DFT results

Within r²SCAN+rVV10, Ge1 Hg10 S8 Se4 Tc1 (space group P1, triclinic) is found to have a volume of 26 Å³ per atom.
Within r²SCAN, InGa2AlO6 (space group Pbcn) is found to have a volume of 11 Å³ per atom.